Computed values

Crystal & Space group & System & Functional & Remark & Computed bandgap energy [eV] \\
\hline
InBAsSb & Pmm2 & at 4.5 GPa & DFT-PBEsol & - & 0.0 \\
MgSiNSb & P3m1 & -1% uniaxial strain along [0001] & GW (G0W0 from PBE) & - & 0.9 \\
Ge₄ScBi₃Te₁₀ & Pm & -0.75% biaxial strain in the (001) plane & DFT (LDA) & doubtful & 0.4 \\
MoCoCu₂ & Amm2 & +1% uniaxial strain along [100] & DFT-PBE & - & 0.0 \\